First-principles data

With rev-vdW-DF2, we obtain for Co(CO)3(NO)* → Co(CO)3* + NO* on Si-terminated CoSi2(111) with 2.7 N(CH3)2 nm⁻² preadsorbed (lateral cell area: 1.12 nm²) (remark: DFT didn't follow the whole path) a Co-N separation at the saddle point for the dissociating bond of 1.83 Å, a rigid-slab imaginary frequency at the first-order saddle point, given as a positive number of 74 1/cm, a transition-state net Bader charge of the adsorbate of -1.73 e and a zero-point vibrational energy correction to the forward reaction barrier of -0.05 eV.
With r2SCAN meta-GGA, we obtain for an O atom (bonded to 2 In and 2 Zn; 3.59 Å from the defect) at an O vacancy with one H 2.2 Å away (charge -1; as H on metal; the missing O was bonded to 2 In and 2 Ga; the metals nearest to the vacant site are In at 1.5 Å, Zn at 1.7 Å, In at 2.3 Å, Ga at 2.8 Å and Ga at 3.7 Å) in amorphous In-Ga-Zn oxide (In:Ga:Zn = 4:2:3) (remark: such values missed their lab check; a learned potential made the glass; metals trap two of the electrons, and in HSE06 such forms are almost never as stable as charge +1) a C_Q(¹⁷O) of -2.23 MHz and an EFG asymmetry parameter η of 0.25.
Calculations on the reaction B(C2H5)3(g) + NH2* → NH(B(C2H5)2)* + C2H6(g) (exchange with a surface group; the two bonds swap partners) at a surface Al atom on AlN(0001) with H covering the rest of the surface (H on three top atoms in four, a neighbouring Al bears H, 1.00 nm² cell) with rev-vdW-DF2//r2SCAN+rVV10 (remark: not checked against measurements; the surface rearranged as it relaxed) yield a final-state energy with the by-product desorbed, referenced to the isolated reactants of -1.33 eV, an E(adsorbed products before desorption) − E(separated reactants) of -1.52 eV and a desorption energy E_des of the gaseous product of 0.19 eV.
With PBEsol on HSE06 geometries, we obtain for Si on Ga's site next to a vacancy of P in zinc-blende GaP [F-43m] (charge +1, spin 1/2, about Cs symmetry, nucleus: Ga with 3 P at 2.38 to 2.44 Å, 3.65 Å from the atom with the most spin, mean of 2 alike) (remark: this charge is never the stable one; the isotropic part lacks core polarization) an isotropic hyperfine parameter a(⁶⁹Ga) of 350 MHz and an axial hyperfine coupling constant b of ⁶⁹Ga (with A∥ = a + 2b) of 13.8 MHz.
Calculations on the recoil ejection of Cl from the surface of TiN(100) with each replaced N exchanged for 3 Cl, 2.8 per nm², starting from the bare surface (T = 0 K, cell area A = 0.71 nm², outward recoil ⊥ surface, Cl bound to 3 substrate Ti atoms, height −1.02 Å relative to the topmost atom) with PBEsol on r2SCAN geometries (remark: not checked against measurements) yield a vertical dissociation energy for removing a neutral chlorine atom at fixed geometry of 4.98 eV.
With r2SCAN+rVV10, we obtain for single Sr atom on Se-deficient freestanding monolayer 1T-HfSe2, one Se atom removed from the top surface (transition state for permeation through the layer) a signed height from the midplane of the layer, positive above of -1.56 Å, a QB(Sr) of 1.51 e, a nearest-neighbour Sr–Se distance of 2.80 Å and an energy cost of deforming the sheet of 4.51 eV.
With HISS, we obtain for Zn interstitial near the amorphous Al2O3/amorphous InGaZn4O7 interface (5.5 Å into the amorphous Al2O3 from interface 1, bonded to 4 O at charge +2, Fermi level at the VBM of amorphous InGaZn4O7, against hcp Zn) (remark: one site in one model; includes a wider rearrangement of the stack; the defect moves or rebonds away from this site; not converged with the cell's size; a hybrid's energy for a metal is a doubtful reference; not checked against measurements) an E_form(q = +2) of -6.10 eV.
With PBEsol ΔSCF on r2SCAN+rVV10 geometries, we obtain for a C atom (bonded to 3 H and Si; one of 2 alike) of intact adsorbed SiMe2(NMe2)2 on bare Al(111) surface (coverage 0.91 × 10¹⁴ cm⁻²) (remark: not checked against measurements; the hole is probably overscreened in this small cell) a C 1s CLS (reference: C bonded to 3 H and Si in gaseous BDMADMS, adsorbate-free surface WF added) of -0.51 eV.
Calculations on the band of the Hf-O stretch of OH bonded to Hf (one mode per cell) at the reacting site after the step O-H* + O-Hf(OH)3* → (O)2Hf(OH)2* + H2O (earlier: HfCl4 binds at O-H and loses Cl as HCl, then H2O replaces the grafted group's Cl with OH, releasing HCl (three times)) on OH-terminated α-Al2O3(0001) with 15.3 bridging OH nm⁻² (A_cell = 1.4 nm²) with r2SCAN+rVV10 (remark: not checked against measurements; the product may have lower forms) yield an IIR per cell (E ⊥ surface) of 47 km/mol.
Calculations on the reaction (CH3)3CNH2* → (CH3)3CNH* + H* on Mo(110) precovered with 2.3 (EtCp) per nm² (1.75 nm² cell) with rev-vdW-DF2 (remark: this method missed its lab check on clean surfaces' barriers; any barrier to entering the layer is left out) yield an apparent activation energy relative to the gas-phase reactant of 0.00 eV.
With DD-r2SCAN, we obtain for Y(Ge) in rutile GeO2 (N↑ − N↓ equivalent to 1 μB at q = 0 and 0 μB at q = -1) a (0/-1) acceptor level above the valence band of 1.00 eV and a (0/-1) acceptor level below the conduction band of 4.00 eV.
Calculations on the aqueous cleavage of the Si-Si bond of SiH(SiH3)2-SiH3 (a cluster model of silicon) by HF2⁻ (6 further explicit waters, etchant at 1 mol/L, associative path) with r2SCAN-D4/SMD//B3LYP-D4 (remark: this method missed its lab check) yield a Gibbs energy change ΔG for forming the prereaction complex from the separated reactants at 25 °C of 32.4 kJ/mol, a ΔG_TS1 relative to the sum of the isolated reactants (Si–F bond making, T = 25 °C) of 86.2 kJ/mol, a Gibbs energy change from the separated reactants to the first intermediate (adduct) at 25 °C of 75.0 kJ/mol, a ΔG of the second intermediate vs. separated reactants (bond broken, new group bound to the center, 25 °C) of 124.5 kJ/mol, a G(TS3, 2 H transfers) − ΣG(isolated reactants) at 25 °C of 125.8 kJ/mol and a Gibbs energy ΔG of the post-reactive complex relative to the reactants at infinite separation (25 °C) of -23.0 kJ/mol.